When ordered Ge0.5Si2.5N4 in Pm, #6 (-1.5% biaxial strain in the (001) plane) is calculated with GGA-PBEsol, the lattice constant a is 7.562 Å, the lattice constant b is 2.895 Å, the lattice constant c is 7.740 Å, the density is 3.649 g/cm³, the mean distance to the nearest neighbour is 1.733 Å and the shortest distance from N to its first shell of neighbours is 1.719 Å.
When Ge3SiC2 in P3m1 (at 8 GPa) is calculated with r²SCAN, the lattice constant a is 3.531 Å, the lattice constant c is 8.589 Å, the density is 4.835 g/cm³, the mean distance to the nearest neighbour is 2.037 Å, the shortest distance from Si to its first shell of neighbours is 2.259 Å and the longest distance from Si to its first shell of neighbours is 2.295 Å.